Crystal; System; Method; Remark; Initial-state O 1s binding-energy shift (relative to its element's mean in the defect-free film) [eV]; Initial-state O 1s binding-energy shift (relative to the same atom without the defect) [eV]
non-crystalline In-Ga oxide of metal composition In:Ga = 2:1; "O atom (bonded to 3 In and 1 Ga; 3.37 Å from the defect) at an O vacancy (charge +2; the missing O was bonded to 3 In; nearest metals In at 2.2 Å, In at 2.3 Å, In at 2.5 Å, In at 3.4 Å and In at 3.4 Å)"; r²SCAN; "not checked against measurements; a learned potential made the glass; without the cell's charged background, about 0.2 eV higher per unit of positive charge; with the core hole its sign may differ"; 0.02; 0.03
non-crystalline Ga-Zn oxide of metal composition Ga:Zn = 5:1; "O atom (bonded to 3 Ga; 3.51 Å from the defect) at interstitial H (charge -1; as a hydroxyl; nearest metals Ga at 2.5 Å, Zn at 2.5 Å, Ga at 2.6 Å, Ga at 2.7 Å and Ga at 2.9 Å)"; r²SCAN; "not checked against measurements; a learned potential made the glass; metals trap two of the electrons; without the cell's charged background, about 0.2 eV higher per unit of positive charge; with the core hole its sign may differ"; 0.03; -0.17